Within r2SCAN+rVV10, monolayer HfS2/Ru(11-20) (remark: the sheet didn't stay whole) is found to have an unrelaxed interfacial cleavage energy of 2.811 J/m2, a sheet-to-surface distance of 1.344 angstrom, a contact work function of 4.446 eV and a shift of the vacuum level caused by the 2D overlayer of 0.716 eV. Within r2SCAN with hybrid band edges, a-Si0.8Pr0.2O1.9 on top of GaN (remark: a learned potential made the glass; this method failed a lab check: barrier for electrons; 4f levels left out) is found to have a conduction band offset (Si0.8Pr0.2O1.9 relative to GaN) of 3.151 eV. Be(0001) on AlN(11−20) (wurtzite structure) was studied in r2SCAN+rVV10 (remark: this method failed its lab check), where its ideal work of separation (W_sep) equals 1.87 J/m2, its work of adhesion (lesser of the work of separation and twice the metal surface energy) equals 1.87 J/m2 and its equilibrium wetting angle θ_eq equals 94 degrees. Within r2SCAN+rVV10, a Ni3C(01-12)/triclinic HfZrO4(101) [baddeleyite (-101)] junction (remark: this method failed a lab check: work of separation) is found to have a separation work of 1.76 J/m2. Within r2SCAN with HSE06 band edges, Ru2Si on Si(111), with segregated Pt (remark: this method failed its lab check) is found to have an electron injection barrier of 0.69 eV and a hole injection barrier of 0.43 eV. Within r2SCAN+rVV10, a TiIr3(100)/LiTl(100) junction is found to have a separation work of 3.11 J/m2, a smallest cross-interface atomic separation of 2.50 angstrom and a CPD of 2.28 eV. Within r2SCAN meta-GGA, Tm on top of β-Ga2O3(001) is found to have a γ_int of -7.28 J/m2. the AlMn/a-HfSiO4 interface was studied in r2SCAN meta-GGA (remark: a learned potential made the glass; this method failed a lab check: effective work function on HfO₂), where its effective work function of the metal on the dielectric equals 3.819 eV. Within r2SCAN+rVV10 with dielectric-dependent hybrid r2SCAN band edges, the AlInAs2(100) [zincblende (110)]/AlInP2(112) [zincblende (110)] interface, coincidence cell 4 (remark: not checked against measurements) is found to have a VBO (AlInAs2 relative to AlInP2) of 0.58 eV and a CBO (AlInAs2 relative to AlInP2) of -0.21 eV. a Fe3Al(111)/β-W(111) junction was studied in r2SCAN+rVV10, where its separation work equals 6.29 J/m2, its smallest cross-interface atomic separation equals 2.47 angstrom and its CPD equals -0.55 eV. TaRh3 on top of Ga2AsP(110) was studied in r2SCAN with HSE06 band edges (remark: this method failed its lab check), where its electron injection barrier equals 1.20 eV and its hole injection barrier equals 0.60 eV. a BaAg2(011)/hexagonal BN(0001) junction was studied in r2SCAN+rVV10 (remark: this method failed a lab check: work of separation), where its separation work equals 0.34 J/m2.